Computed values

TiRh3Ga2 in No. 65 | GGA-PBEsol | net spin moment 0.00 μB/atom
AlIr2O6 in P21/c | r²SCAN | ρ 9.32 g/cc | decomposition energy (negative if stable) 11 meV per atom | energy of cohesion 5.44 eV per atom | N(EF) 0.33 per eV per atom